[rev-vdW-DF2 on r2SCAN+rVV10 geometries] amorphous Si₂₈B₂₄N₅₄C₈H₁₀ cell representing SiBCN with 8 at.% H, one CO2 molecule, deepest energy well in a single cell, centered 2.78 Å from the closest atom of the undisturbed matrix, with a closest contact of 2.20 Å between O and H (remark: not checked against measurements; the glass is a bond-switching model; for the intact gas, which may also react with the glass): solution energy (from the free gas, negative if bound) = -0.44 eV
[GGA-PBEsol] Cu (Fm3̄m, No. 225), stretched along [221], otherwise unconstrained (remark: the same calculation in r2SCAN missed its lab check): ideal tensile strength (first peak of the true stress) = 7.12 GPa